At the HSE06 at r2SCAN's lattice level, an Al-for-Y substitution (Al_Y) in cubic Y₂O₃ in No. 206 (C2 geometry, q = 0) shows an interatomic distance d_Al–O from the defect Al, averaged over 4 adjacent O atoms of 1.875 angstrom.